Computed values

PBE+U run on Ni3Fe2GeO8 (space group P63mc) finished: formation energy from the elements = -1.55 eV atom⁻¹
DFT (PBE) run on Ge1 S4 Sb2, 2D form finished: formation energy from the elements = -0.20 eV atom⁻¹
DFT (PBE) run on Ag1 Cu2 Sb1 (space group P3m1) finished: formation energy from the elements = 0.14 eV atom⁻¹
DFT (PBE) run on O1 Se1 Ta1 (space group Pmn21) (remark: doubtful: it includes the strain energy of another functional's geometry) finished: formation energy from the elements = -1.35 eV atom⁻¹